Simulation summary

Neutral Cs_Sr in Cs2SrMgBi2 [P-4m2, no. 115] (cell size N_atoms = 24) was studied in r²SCAN+D4, where its net magnetic moment of the simulation cell (spin only) equals 1 Bohr magnetons and its largest single-site spin moment (m_max) equals 0.150 Bohr magnetons.
A neutral C vacancy (site 3 of 6) in Si2C3 [Cm] (50-atom cell, Si-rich) was studied in PET-OMat-S+D3(BJ) (machine-learned potential), where its formation enthalpy equals 3.25 eV.
Ti_Ta in TaRhSi [Pnma, no. 62] (1/8 substitution) was studied in r2SCAN meta-GGA, where its unit-cell edge length a equals 6.363 Å, its b-axis lattice constant equals 3.744 Å, its c equals 7.287 Å, its average distance from the dopant site to its 15 nearest neighbors equals 2.934 Å and its relative change in mean atomic volume equals -0.153 %.
Within r2SCAN meta-GGA, Sc3GeN [P4/mbm, no. 127] is found to have a density of states within about 0.2 eV of the Fermi energy of 0.814 states/eV per atom.
Within r2SCAN meta-GGA, Au_Hg (site 1 of 2) in AgHgSBr [Pmma, no. 51] (Au doping level: 25%) is found to have a unit-cell edge length a of 10.83 Å, a b-axis lattice constant of 4.444 Å, a c of 8.730 Å, an average distance from the dopant site to its 2 nearest neighbors of 2.310 Å and a relative change in mean atomic volume of -3.416 %.
Within DFT (PBEsol), a neutral Sb vacancy (site 1 of 2) in Ga7PAs4Sb2 [C2] (28-atom cell, from the pure elements) is found to have a formation enthalpy of 2.38 eV.
Within r2SCAN meta-GGA, Ni2CuSn [P4/mmm] is found to have a density of states within about 0.4 eV of the Fermi energy of 0.491 states/eV per atom.
Within HSE06 hybrid DFT, Sb substituting for Se in SrLaAgSeTe2 [Cmcm] (1 in 6) is found to have a calculated max. energy gap near E_F of 1.240 eV and a calculated E_LUMO − E_HOMO of 0.000 eV.